compound & symmetry & method & remark & formation energy [eV/atom] \\
\hline
Hf$_2$TiSe$_6$ & C2/m & OFR2 & doubtful: it includes the strain energy of another functional's geometry & -1.36 \\
RhNi$_2$Al$_3$ & P4/mmm & r2SCAN & - & -0.83 \\
SnGeSSe & Pmn2$_1$ & LDA & - & -0.36 \\
LiMgPdSn & F$\bar{4}$3m & OFR2 & - & -0.57 \\
Ga2AlNP2 & I-4m2 & r2SCAN & - & -0.44 \\
Hf3Sn & Pm-3m & PBEsol & - & -0.30 \\
LaNaOS & P4/nmm & BLYP & doubtful: it includes the strain energy of another functional's geometry & -2.44 \\
Al2PtPd & P4/mmm & HSE06 & doubtful: it includes the strain energy of another functional's geometry & -1.08 \\